Computed values

Q: What does GW (G₀W₀@r²SCAN) give for AlLaSe2 in #8?
A: The 50th-percentile optical transition energy is 4.932 eV.

Q: What does r2SCAN meta-GGA give for WOs3P6Sb2 in Cm?
A: The ⟨dNN⟩ (Os site, 7-fold coordination) is 2.557 Å.